DFT results

A surface Mo atom (bonded to H and 10 Mo; level with the adsorbate-free surface's top heavy atom; one of 2 alike) beside the adsorbed product of the step EtSH → SEt* + H* (EtSH dissociates at a bond to H) on bare (110)-oriented molybdenum surface (coverage 0.89 per nm²) was studied in r2SCAN+rVV10 (remark: the product may have lower forms), where its Mo–H bond length equals 2.05 Å, its minimum bond distance r$_{min}$(Mo–Mo) equals 2.67 Å and its longest Mo–Mo bond equals 3.14 Å.